Computed values

formula; space group; system; method; result; measured
Au4Ag5; I4/mmm, No. 139; -; SevenNet-0 (machine-learned potential); "elastic tensor component C44 14.16 GPa; ν_VRH 0.443; polycrystalline longitudinal elastic wave velocity v_l 3.035 km/s; aggregate shear-wave velocity V_S 0.971 km/s; θ_D^el 125.4 K"; -
Sc2TaFe; Imm2, No. 44; -; LDA; E_f -0.10 eV per atom; -
ordered Cd0.8Zn0.2S0.8Te0.2; Imm2, No. 44; -; PET-OMAD-S (machine-learned potential); average volume per atom 25.2 A^3/atom; -
AlGa4NP4; P1, No. 1; biaxially strained by -0.8% in the (001) plane; PBEsol; average volume per atom 17.8 A^3/atom; -
NaFeP; P4/nmm, No. 129; at a pressure of 3 GPa; PBEsol+DMFT; "largest persistent d-electron local moment in the paramagnet 0.231 μB; largest instantaneous d-shell magnetic moment 1.707 μB; ratio of the quasiparticle effective mass to the band mass 1.375"; -
ZnScAlSeTe3; P1, No. 1; -; HSE06; calculated lowest direct bandgap 2.043 eV; -
ErAuCu4; F-43m; -; HSE06; "density of electronic states g(E) within roughly 0.2 eV on either side of the Fermi level 1.309 states/eV per atom; DOS spin polarization near E_F -71.58 %; highest spin moment of any atom 2.937 μB"; -
SmSeF; P4/nmm, No. 129; fixed SmSF cell; r2SCAN; "density of electronic states g(E) within roughly 0.2 eV on either side of the Fermi level 0.813 states/eV per atom; DOS spin polarization near E_F 88.89 %; highest spin moment of any atom 5.009 μB"; -
TaTi3V6W2; R-3m, No. 166; R-3m-ordered, unlike-pair fraction 50%; PBEsol; B_0 191 GPa; -
Mg7S5Se2; R-3m; -; PET-OMat-S (machine-learned potential); "arithmetic mean of the Voigt and Reuss shear moduli 47.62 GPa; VRH Young's modulus 116.4 GPa; elastic tensor component C11 134.9 GPa; elastic tensor component C12 39.26 GPa; elastic tensor component C13 36.59 GPa; elastic tensor component C33 133.5 GPa"; -
BaPbAu2As2; P-3m1, No. 164; +1.6% (11-20) biaxial strain, out-of-plane dimension fixed; PBEsol; "density of electronic states g(E) within roughly 0.2 eV on either side of the Fermi level 0.168 states/eV per atom; strain energy 5.180 meV per atom; average in-plane stress (tensile positive) 2.144 GPa"; -
Xe; Fm-3m, No. 225; at a pressure of 4 GPa; HSE06+D3; "lattice parameter a 5.559 angstrom; theoretical density 5.075 g cm⁻³; ⟨d_NN⟩ 3.931 angstrom; mean bond length between the Xe site and its 12 nearest neighbours 3.931 angstrom"; Xe (fcc, Fm-3m) at ambient pressure: density 3.784 g/cm³ (4 K)